First-principles data

Crystal; Symmetry; System; Method; Remark; Result
V2Si3C5; P3m1, No. 156; Sb substitutional on Si (Sb_Si) (site 2 of 3), 1 out of 12; DFT (LDA); -; "DOS within ~0.4 eV of EF 0.407 states/eV per atom; net magnetic moment of the simulation cell (spin only) 0.000 μB; maximum spin magnetic moment on a single atom 0.000 μB"
Mo3ReS5Te3; Cm, No. 8; -; rev-vdW-DF2; doubtful; DOS within ~0.4 eV of EF 0.316 states/eV per atom
ordered Sn0.5Ge0.5Sb2Te4; P-1, No. 2; neutral Sb-on-Te antisite (Sb_Te) (site 1 of 4), cell size N_atoms = 28; optB86b-vdW; -; DOS within ~0.4 eV of EF 0.430 states/eV per atom
NbSiC2; P63mc, No. 186; neutral C-site vacancy (V_C) (4-fold site), cell size N_atoms = 32; DFT (LDA); -; DOS within ~0.4 eV of EF 0.341 states/eV per atom
Pt3CuAl4; R3; In substituting for Al (next to 1 Cu and 6 Pt), 1 in 16; DFT-PBEsol; -; DOS within ~0.4 eV of EF 0.215 states/eV per atom
SiC; I4/mmm; B substituting for C, under +2% of biaxial strain in the (001) plane, 1 in 16; DFT (LDA); -; DOS within ~0.4 eV of EF 0.170 states/eV per atom
1T-TiSe2; -; P substitutional on Se (P_Se), doped with 5.56% phosphorus; DFT (LDA); -; DOS within ~0.4 eV of EF 0.304 states/eV per atom
Nb2WCN2; Amm2, No. 38; neutral W-site vacancy (V_W), cell size N_atoms = 30; DFT (r2SCAN); -; DOS within ~0.4 eV of EF 0.296 states/eV per atom
KTiPBr2; P-6m2; -; DFT-PBE; -; DOS within ~0.4 eV of EF 0.299 states/eV per atom
Ta6In5; P63/mmc, No. 194; -; optB88-vdW; -; DOS within ~0.4 eV of EF 0.520 states/eV per atom
Ga3AlIn2Sb6; Cm; -; r2SCAN+rVV10; doubtful: the cells may differ in a second way, such as a distortion that only some of them made, so their differences needn't come from the stated change; DOS within ~0.4 eV of EF 0.379 states/eV per atom
CoNiSi4; R-3m; As substituting for Si (10-fold site), 6.25% As; DFT-PBE; -; DOS within ~0.4 eV of EF 0.197 states/eV per atom
ordered Si0.5Ge0.25Sn0.25; P3m1, No. 156; Bi substitutional on Sn (Bi_Sn) (site 2 of 2), 1 out of 8; DFT-PBEsol; -; DOS within ~0.4 eV of EF 0.138 states/eV per atom
Hf6C5N; C2/m; -; DFT (LDA); -; DOS within ~0.4 eV of EF 0.151 states/eV per atom
Ta2NbC3; Immm, No. 71; -; DFT-PBE; -; DOS within ~0.4 eV of EF 0.339 states/eV per atom
GaAl3; Cmmm; Si substituting for Al (next to 8 Al and 4 Ga), 1 in 24; optB88-vdW; -; DOS within ~0.4 eV of EF 0.390 states/eV per atom
Li2Mg3As2Se; P4/mmm, No. 123; P substitutional on Se (P_Se), 1 out of 4; PBE+D3(BJ); -; DOS within ~0.4 eV of EF 0.251 states/eV per atom
FeNiP; P-62m, No. 189; -; DFT (r2SCAN); -; "DOS within ~0.4 eV of EF 0.601 states/eV per atom; spin polarisation near the Fermi level -30.47 %; maximum spin magnetic moment on a single atom 1.975 μB"
Nb2AlC MAX phase; -; -; RPBE; -; DOS within ~0.4 eV of EF 0.380 states/eV per atom
C15 TaV2; -; W substitutional on Ta (W_Ta), 1 out of 8; r2SCAN+SOC; -; DOS within ~0.4 eV of EF 1.173 states/eV per atom
WTe2; Pmn21; -; DFT-PBE; -; DOS within ~0.4 eV of EF 0.286 states/eV per atom
CrSi2-type TaGe2; -; -; DFT-PBE; -; DOS within ~0.4 eV of EF 0.327 states/eV per atom
ordered Si0.5Ge0.375Sn0.125; P3m1, No. 156; -; DFT-PBEsol; -; DOS within ~0.4 eV of EF 0.112 states/eV per atom
Al3N2P; P3m1; Zn substituting for Al (site 3 of 6), 1 in 18; LAK; -; DOS within ~0.4 eV of EF 0.058 states/eV per atom
Si3CGe2; Cm, No. 8; As substitutional on Ge (As_Ge) (site 4 of 4), doped with 25% arsenic; DFT (LDA); -; DOS within ~0.4 eV of EF 0.185 states/eV per atom
Mo3Ir; Pm-3n, No. 223; -; DFT-PBEsol; -; DOS within ~0.4 eV of EF 1.076 states/eV per atom
CoWP; Pnma, No. 62; Re substitutional on W (Re_W), 1 out of 8; DFT-PBEsol; -; DOS within ~0.4 eV of EF 0.627 states/eV per atom
MnB2; P6/mmm, No. 191; Cu substitutional on Mn (Cu_Mn), 1 out of 8; DFT (r2SCAN); -; "DOS within ~0.4 eV of EF 0.184 states/eV per atom; spin polarisation near the Fermi level 29.81 %; net magnetic moment of the simulation cell (spin only) 4.298 μB; maximum spin magnetic moment on a single atom 3.013 μB"
ZrNb3C4; R-3m, No. 166; Sc substitutional on Nb (Sc_Nb) (site 2 of 2), 1 out of 12; WC; -; DOS within ~0.4 eV of EF 0.329 states/eV per atom
1T-NbS2; P-3m1; under +1% of biaxial strain in the (0001) plane; DFT-PBEsol; -; DOS within ~0.4 eV of EF 0.508 states/eV per atom
NiAs-type CrTe (11-20) surface; P63/mmc, No. 194; d_slab = 4.0 Å; DFT (r2SCAN); doubtful; "DOS within ~0.4 eV of EF 0.588 states/eV per atom; spin polarisation near the Fermi level 99.89 %"
θ-CuGa2; P4/mmm; Al substituting for Ga, 25% Al; DFT-PBE; -; DOS within ~0.4 eV of EF 0.275 states/eV per atom